Computed values

Compound & Symmetry & Functional & Result \\
\hline
Cu$_3$MgGeTc$_3$O$_{12}$ & R3, No. 146 & r²SCAN+U & largest atomic moment 1.50 μB; magnetisation 0.00 T; lead of parallel spins over the best other order -153 meV per magnetic atom \\
HgAuTe$_2$ & P2$_1$/c, No. 14 & r²SCAN+rVV10 & volume 27.3 Å³ per atom \\
Sc$_2$AlN$_3$ & Imm2, No. 44 & r²SCAN & density 3.95 g/cm³; energy above competing phases 45 meV/atom; cohesive energy 6.29 eV/atom \\
CuWO$_3$ & P-1, No. 2 & r²SCAN & volume 13.4 Å³ per atom \\